Computed values

r²SCAN+rVV10 gives a (1-10)-oriented surface of PtTe7Se32 (P1) a surface energy of 0.19 J/m². r²SCAN+rVV10 predicts that a (001)-oriented surface of barium yttrium telluride (BaY2Te4) (Pnma) has a surface energy of 0.63 J/m². r²SCAN+rVV10 predicts that a (10-11)-oriented surface of Ca6N2Te3 (R-3c) (remark: may be polar) has a surface energy of 0.96 J/m². r²SCAN gives a (010)-oriented surface of Zr3C2N (Immm) a surface energy of 1.61 J/m². r²SCAN predicts that a (001)-oriented surface of praseodymium bismuth titanium oxide (PrBi7Ti6O24) (P1) has a surface energy of 0.84 J/m². r²SCAN gives a (0001)-oriented surface of strontium hafnium nitride (SrHf3N4) (R-3m) a surface energy of 1.10 J/m². r²SCAN predicts that a (102)-oriented surface of hafnium niobium germanide (HfNbGe) (Pnma) has a surface energy of 2.34 J/m². r²SCAN+rVV10 predicts that a (031)-oriented surface of copper tin telluride (Cu2SnTe3) (Imm2) has a surface energy of 0.44 J/m².